crystal; symmetry; case; method; remark; a_iso(¹⁷O) [MHz]; ¹⁷O anisotropic HFCC A_aniso (A∥ = A_iso + 2A_aniso) [MHz]
α-aluminum(III) oxide; R-3c; magnesium-on-aluminum substitution adjacent to a magnesium-on-aluminum substitution, charge -1, spin 1/2, about C1 symmetry, nucleus: O with 4 Al at 1.85 to 1.99 Å, 2.62 Å from the atom with the most spin; r2SCAN on HSE06 geometries; in a test radical the isotropic part was over 25% off the all-electron value; -2.26; -5.00